BLYP gives ordered Hf₀.₃₇₅Ti₀.₆₂₅N in #115 a near-Fermi-level density of states (DOS, window half-width ≈ 0.4 eV) of 0.429 states/eV per atom.

PBEsol predicts that C₅Hf₂V₄ in #166 has a near-Fermi-level density of states (DOS, window half-width ≈ 0.4 eV) of 0.499 states/eV per atom.

PBE predicts that MoSe₂Te₂Ti in #6 has a near-Fermi-level density of states (DOS, window half-width ≈ 0.4 eV) of 0.640 states/eV per atom.

PBEsol predicts that FeNi₂O₄ in #227 ((001) in-plane biaxial strain of -2.25%) (remark: doubtful) has a near-Fermi-level density of states (DOS, window half-width ≈ 0.4 eV) of 0.740 states/eV per atom, an E(ε) − E(0) of 4.790 meV per atom and an average in-plane stress (tensile positive) of -4.126 GPa.

PBE predicts that CHf₃N₂ in #65 has a near-Fermi-level density of states (DOS, window half-width ≈ 0.4 eV) of 0.244 states/eV per atom and an E − E(I4/mmm ordering) of -0.881 meV per atom.

r2SCAN gives Co4Cu3Al7 in P3m1 a near-Fermi-level density of states (DOS, window half-width ≈ 0.4 eV) of 0.432 states/eV per atom, a spin polarisation of the electronic states near the Fermi level of -28.15 % and a highest spin magnetic moment among all atomic sites of 1.532 μB.

PBE gives Al₂C₄Mo₃Ta₃ in #156 a near-Fermi-level density of states (DOS, window half-width ≈ 0.4 eV) of 0.428 states/eV per atom.

PBE+D3(BJ) gives ordered ReS₁.₅Te₀.₅ in #44 a near-Fermi-level density of states (DOS, window half-width ≈ 0.4 eV) of 0.449 states/eV per atom.

r2SCAN+D3(BJ) gives Ca₃Cl₂Cu₂O₄ in #139 a near-Fermi-level density of states (DOS, window half-width ≈ 0.4 eV) of 0.141 states/eV per atom.

LDA gives Ba₄Bi₃ in #220 (remark: doubtful) a near-Fermi-level density of states (DOS, window half-width ≈ 0.4 eV) of 0.615 states/eV per atom.

PBE+D3(BJ) gives In2Ga3AuAs6 in P3m1 a near-Fermi-level density of states (DOS, window half-width ≈ 0.4 eV) of 0.255 states/eV per atom.

r2SCAN gives Pb3P2As4I4 in P3m1 (remark: doubtful) a near-Fermi-level density of states (DOS, window half-width ≈ 0.4 eV) of 0.542 states/eV per atom.

AM05 predicts that HfNbO₇Y₂ in #8 has a near-Fermi-level density of states (DOS, window half-width ≈ 0.4 eV) of 0.145 states/eV per atom.

PBE predicts that Al₃Co₄Fe in #123 (P4/mmm atomic arrangement with 50% mixed pairs) has a near-Fermi-level density of states (DOS, window half-width ≈ 0.4 eV) of 0.450 states/eV per atom, a spin polarisation of the electronic states near the Fermi level of 23.36 %, a highest spin magnetic moment among all atomic sites of 2.737 μB and an E − E(Im-3m ordering) of -1.130 meV per atom.

PBEsol predicts that Mo₃N₄Zr in #187 (P3m1 atomic arrangement with 6% mixed pairs) has a near-Fermi-level density of states (DOS, window half-width ≈ 0.4 eV) of 0.421 states/eV per atom, a polycrystalline shear modulus in the Voigt-Reuss-Hill approximation of 215.9 GPa, a polycrystalline Young's modulus (Hill) of 534.1 GPa, an E − E(P-3m1 ordering) of 22.17 meV per atom, a νH of 0.237 and an aggregate compressional wave velocity VP of 8.452 km s⁻¹.

LDA predicts that CaCu₂O₈Sb₂Sr₂ in #139 (remark: doubtful) has a near-Fermi-level density of states (DOS, window half-width ≈ 0.4 eV) of 0.160 states/eV per atom.